First-principles data

When BaSrSi (Pnma) (at 300 K) is calculated with r2SCAN, the frequency below which heat is carried in 100 nm grains (50%) is 37 cm-1 and the frequency below which heat is carried in 100 nm grains (90%) is 97 cm-1.